According to transition-state theory on optB88-vdW//r2SCAN+rVV10 (no better than guessing on published processes), the initial uptake of tricarbonyl(trimethylenemethane)ruthenium after the inhibitor acetic acid (100 Pa; a full layer wherever it stays) on (100)-oriented Cu2O carrying 5.6 OH/nm² in bridge sites (simulating copper's native oxide) relative to an amorphous SiO2 substrate carrying 4.1 OH/nm² (precursor pressure at the surface 10 Pa) (remark: r2SCAN+rVV10 missed its lab check on sticking probabilities; first steps on ideal surfaces, not a film's selectivity; one patch of a glass that a learned potential made; the limits are for a further step that takes 1 s or no time; the reference surface relaxed to a lower form; the slab has a lower form; this approach missed its lab check on selectivity; uptake on SiO2 may be too high; uptake on oxidised Cu is rough) has a log₁₀ of uptake rate on oxidized Cu over SiO2 (lower limit, 150 °C) of -4.4 and an upper limit of log10 of the uptake rate on oxidized Cu over that on SiO2 at 150 °C of -2.8.